{"compound": "orthorhombic Al₄TaTi", "space_group": "No. 38", "method": "MACE-MPA-0 (machine-learned potential)", "bulk modulus [GPa]": 145}
{"compound": "tetragonal AgMg₂", "space_group": "No. 139", "method": "PBEsol", "bulk modulus [GPa]": 54}
{"compound": "orthorhombic Zn₂HgSeTe₂", "space_group": "No. 44", "method": "PET-MAD-S 1.6 (machine-learned potential)", "bulk modulus [GPa]": 47}
{"compound": "rhombohedral InGa₃PBi₃", "space_group": "No. 160", "method": "PET-OMAD-S (machine-learned potential)", "bulk modulus [GPa]": 45}
{"compound": "BaSr3Cl8", "space_group": "Pm-3m", "method": "PBEsol", "bulk modulus [GPa]": 37}
{"compound": "monoclinic Zn₆Se₃TeS₂", "space_group": "No. 3", "method": "MACE-MPA-0 (machine-learned potential)", "bulk modulus [GPa]": 61}
{"compound": "Ti4CN3", "space_group": "Pmmm", "method": "PET-MAD-S 1.6 (machine-learned potential)", "bulk modulus [GPa]": 252}
{"compound": "monoclinic ordered Sn₀.₅Ge₀.₅Se₀.₅Te₀.₅", "space_group": "No. 6", "method": "r2SCAN+rVV10", "bulk modulus [GPa]": 27}
{"compound": "orthorhombic NbTi₂CN₂", "space_group": "No. 44", "method": "MACE-MPA-0 (machine-learned potential)", "bulk modulus [GPa]": 275}
{"compound": "orthorhombic SnCuNi₂", "space_group": "No. 40", "method": "MACE-MPA-0 (machine-learned potential)", "bulk modulus [GPa]": 140}
{"compound": "monoclinic ordered Ga₀.₂₅Al₀.₇₅P₀.₂₅Sb₀.₅As₀.₂₅", "space_group": "No. 6", "method": "PBE", "bulk modulus [GPa]": 58}
{"compound": "trigonal ZrSi₇C₈", "space_group": "No. 156", "method": "PET-OMat-S (machine-learned potential)", "bulk modulus [GPa]": 192}
{"compound": "rhombohedral ordered ScIn₀.₅Ga₀.₅O₃", "space_group": "No. 146", "method": "PBEsol", "bulk modulus [GPa]": 185}
{"compound": "monoclinic ZrHf₂S₅Se", "space_group": "No. 8", "method": "PBE+D3(BJ)", "bulk modulus [GPa]": 39}
{"compound": "SiGe", "space_group": "Fm-3m", "method": "PET-OMAD-S (machine-learned potential)", "bulk modulus [GPa]": 89}
{"compound": "trigonal AlSc₂Ga₃N₆", "space_group": "No. 157", "method": "PBEsol", "bulk modulus [GPa]": 171}
{"compound": "monoclinic CrTi₃N₄", "space_group": "No. 12", "method": "SevenNet-0 (machine-learned potential)", "bulk modulus [GPa]": 236}
{"compound": "monoclinic ordered Cs₀.₅Rb₀.₅KSe₃", "space_group": "No. 8", "method": "PET-OMat-S+D3(BJ) (machine-learned potential)", "bulk modulus [GPa]": 17}
{"compound": "tetragonal MoGeSi", "space_group": "No. 107", "method": "PBEsol", "bulk modulus [GPa]": 199}
{"compound": "orthorhombic NbSi₂C₃", "space_group": "No. 36", "method": "MACE-MPA-0 (machine-learned potential)", "bulk modulus [GPa]": 162}
{"compound": "monoclinic Ta₄ZrC₅", "space_group": "No. 12", "method": "PET-MAD-S 1.6 (machine-learned potential)", "bulk modulus [GPa]": 249}
{"compound": "trigonal InBP₂", "space_group": "No. 156", "method": "PBEsol", "bulk modulus [GPa]": 88}
{"compound": "3C-carborundum", "method": "MACE-MPA-0+D3(BJ) (machine-learned potential)", "bulk modulus [GPa]": 222, "experimental value": "bulk modulus = 227 GPa (3C, Raman)"}
{"compound": "monoclinic Be₃MgO₄", "space_group": "No. 8", "method": "MACE-MPA-0 (machine-learned potential)", "bulk modulus [GPa]": 172}